DFT results

## ilmenite-type calcium stannate, uniaxial [0001] strain of +1%, laterally clamped
rev-vdW-DF2 results
strain energy: 0.703 meV per atom
longitudinal stress in uniaxial tension (+) or compression (−): 1.641 GPa

## WMoTe4 in C2/m, +0.75% uniaxial strain along [010]
rev-vdW-DF2 results
strain energy: 0.500 meV per atom
longitudinal stress in uniaxial tension (+) or compression (−): 0.878 GPa

## SrAl2TiO6 in Imm2, biaxially strained by -3% in the (010) plane, cell otherwise fixed
MACE-MPA-0 (machine-learned potential) results
strain energy: 26.09 meV per atom
⟨σ_∥⟩ (tension positive): -14.47 GPa

## As4S4TeSe in Imm2, +1.5% [100] uniaxial strain
PET-MAD-S 1.6+D3(BJ) (machine-learned potential) results
strain energy: 1.258 meV per atom
longitudinal stress in uniaxial tension (+) or compression (−): 0.913 GPa

## HfTiSi2O8 in Pm, under biaxial strain of -2% in the (001) plane
PET-MAD-S 1.6 (machine-learned potential) results
strain energy: 9.890 meV per atom
⟨σ_∥⟩ (tension positive): -8.335 GPa

## GaS (gallium(II) sulfide), two-dimensional (2D) nanosheet, uniaxial strain of +1.5% in the sheet plane, transverse to the shortest primitive vector
PBE+D4 results
strain energy: 1.641 meV per atom
2D uniaxial stress σ (positive in tension): 1.233 N/m

## beta-cristobalite silica in I-42d, under biaxial strain of +0.5% in the (001) plane
BKS (force field) results
remark: doubtful
strain energy: 0.356 meV per atom
⟨σ_∥⟩ (tension positive): 0.672 GPa

## Sb2Te3, sheet, +1% biaxial strain in its plane
DFT-LDA results
strain energy: 1.462 meV per atom
mean in-plane stress (σ_xx + σ_yy)/2 (negative in compression): 0.788 N/m

## tetragonal CaTiO3 in I4/mcm, +2.4% biaxial strain in the (001) plane
r2SCAN meta-GGA results
strain energy: 12.10 meV per atom
⟨σ_∥⟩ (tension positive): 7.311 GPa

## CdZn3S2Te2 in Cmm2, under biaxial strain of +1% in the (010) plane
DFT (PBEsol) results
strain energy: 1.343 meV per atom
⟨σ_∥⟩ (tension positive): 0.987 GPa

## PdNi3Si4 in Pm, +1.2% [001] uniaxial strain
GFN1-xTB (tight binding) results
remark: doubtful: it relaxed to a cell whose proportions differ from the given one's by over 8%
strain energy: 0.434 meV per atom
longitudinal stress in uniaxial tension (+) or compression (−): 0.693 GPa

## Mo2CoNiP2 in P-62m, under biaxial strain of -0.5% in the (0001) plane
MACE-MPA-0 (machine-learned potential) results
strain energy: 0.624 meV per atom
⟨σ_∥⟩ (tension positive): -1.693 GPa

## Ag5Cl4Br in C2/m, under biaxial strain of +3% in the (001) plane
MACE-MPA-0 (machine-learned potential) results
strain energy: 3.023 meV per atom
⟨σ_∥⟩ (tension positive): 0.658 GPa

## In3Al2P5 in I-4m2, +2% biaxial strain in the (001) plane
GFN1-xTB (tight binding) results
strain energy: 4.572 meV per atom
⟨σ_∥⟩ (tension positive): 1.486 GPa

## ZnSiO3 (zinc metasilicate) in C2/m, uniaxial [010] strain of +3%, laterally clamped
DFT (PBE) results
strain energy: 8.010 meV per atom
longitudinal stress in uniaxial tension (+) or compression (−): 8.838 GPa

## B5AlN6 in R3, +1% [0001] uniaxial strain
DFT (PBE) results
strain energy: 1.383 meV per atom
longitudinal stress in uniaxial tension (+) or compression (−): 6.508 GPa

## In2TeSe, two-dimensional (2D) nanosheet, biaxial in-plane strain ε = +2%
MACE-MPA-0 (machine-learned potential) results
strain energy: 4.490 meV per atom
mean in-plane stress (σ_xx + σ_yy)/2 (negative in compression): 0.578 N/m

## SnSi2O6 in C222, +3% [010] uniaxial strain
DFT (PBE) results
strain energy: 2.307 meV per atom
longitudinal stress in uniaxial tension (+) or compression (−): 1.534 GPa

## NbSbO5 in Cc, under biaxial strain of -2.4% in the (001) plane
DFT (PBE) results
strain energy: 11.61 meV per atom
⟨σ_∥⟩ (tension positive): -6.218 GPa

## HgZnTe2 in R3m, applied [1-100]–[0001] shear of +3%
DFT (PBEsol) results
strain energy: 1.383 meV per atom
shear stress: 0.476 GPa

## Ti2CN in Cmmm, applied [100]–[010] shear of +4.5%
GFN1-xTB (tight binding) results
strain energy: 7.096 meV per atom
shear stress: 5.310 GPa

## LaBiAl2O6 in R32, biaxially strained by -4.5% in the (0001) plane, cell otherwise fixed
CHGNet 0.3.0+D3(BJ) (machine-learned potential) results
strain energy: 63.75 meV per atom
⟨σ_∥⟩ (tension positive): -24.77 GPa

## K2SeBr6 (potassium hexabromoselenate) in Fm-3m, -2% [111] uniaxial strain
MACE-MPA-0+D3(BJ) (machine-learned potential) results
strain energy: 1.135 meV per atom
longitudinal stress in uniaxial tension (+) or compression (−): -0.569 GPa

## CuPt-ordered In2AsSb, under biaxial strain of -0.75% in the (10-10) plane
CHGNet 0.3.0 (machine-learned potential) results
strain energy: 0.080 meV per atom
⟨σ_∥⟩ (tension positive): -0.029 GPa

## CaPbTi2O6 in Pmm2, -1.5% [010] uniaxial strain
DFT (PBEsol) results
strain energy: 1.155 meV per atom
longitudinal stress in uniaxial tension (+) or compression (−): -1.967 GPa

## RuRh2CoAl4 in P4mm, biaxially strained by -2.25% in the (001) plane, cell otherwise fixed
MACE-MPA-0 (machine-learned potential) results
strain energy: 20.74 meV per atom
⟨σ_∥⟩ (tension positive): -11.98 GPa

## HfSi2O6 in C222, +1.8% shear strain between [100] and [010]
DFT-LDA results
strain energy: 0.426 meV per atom
shear stress: 0.455 GPa

## D022 TaAl3 in I4/mmm, -2% uniaxial strain along [110]
EAM (force field) results
strain energy: 3.247 meV per atom
longitudinal stress in uniaxial tension (+) or compression (−): -3.214 GPa

## Sb2SeTe2, two-dimensional (2D) nanosheet, biaxial in-plane strain ε = +3%
PET-OMat-S (machine-learned potential) results
strain energy: 12.05 meV per atom
mean in-plane stress (σ_xx + σ_yy)/2 (negative in compression): 1.921 N/m

## HfZrGe2O8 in I-4, +1% biaxial strain in the (001) plane
DFT (PBE) results
strain energy: 2.730 meV per atom
⟨σ_∥⟩ (tension positive): 4.331 GPa

## LiFe6Ge3Si in R3m, uniaxial [0001] strain of -3.6%, laterally clamped
DFT (PBEsol) results
remark: doubtful: it includes the strain energy of another functional's geometry
strain energy: -7.651 meV per atom

## CdSnF6 in R-3, under biaxial strain of +3% in the (0001) plane
DFT-LDA results
remark: doubtful: it relaxed to a cell whose proportions differ from the given one's by over 8%
strain energy: 2.643 meV per atom
⟨σ_∥⟩ (tension positive): 0.992 GPa